| formula | case | theory | E_vac − E_F [eV] |
|---|---|---|---|
| Nb₃ReSe₈ | tungsten-for-niobium substitution (site 3 of 3) in a sheet, 1 in 9 | PBEsol | 5.3 |